First-principles data

Crystal & Space group & Functional & Result \\
\hline
Mn$_2$VS$_4$ & C2/m, monoclinic & SevenNet-0 (machine-learned potential) & VRH shear modulus G 36.73 GPa; Young's modulus E in the Hill approximation 90.40 GPa; polycrystalline Poisson's ratio ν (Hill average) 0.231; longitudinal wave velocity of the polycrystalline aggregate 4.793 km/s; transverse acoustic velocity v$_T$ in polycrystalline form 2.836 km/s; Debye temperature Θ$_D$ from the average sound velocity 379.1 K \\
Cd$_3$ZnSTeSe$_2$ & Amm2, orthorhombic & PET-OMAD-S (machine-learned potential) & VRH shear modulus G 16.87 GPa; Young's modulus E in the Hill approximation 45.47 GPa; polycrystalline Poisson's ratio ν (Hill average) 0.348; longitudinal wave velocity of the polycrystalline aggregate 3.623 km/s; transverse acoustic velocity v$_T$ in polycrystalline form 1.750 km/s; Debye temperature Θ$_D$ from the average sound velocity 194.9 K \\
AlGaN$_2$ & P3m1, trigonal & GGA-PBEsol & VRH shear modulus G 113.3 GPa; Young's modulus E in the Hill approximation 285.0 GPa; elastic constant C$_{11}$ 363.0 GPa; elastic constant C$_{12}$ 132.5 GPa; elastic constant C$_{13}$ 98.49 GPa \\
Fe5Al2 & R-3m & SevenNet-0 (machine-learned potential) & VRH shear modulus G 52.68 GPa; Young's modulus E in the Hill approximation 140.5 GPa; elastic constant C$_{11}$ 222.2 GPa; elastic constant C$_{12}$ 85.81 GPa; elastic constant C$_{13}$ 91.65 GPa; elastic constant C$_{33}$ 297.6 GPa \\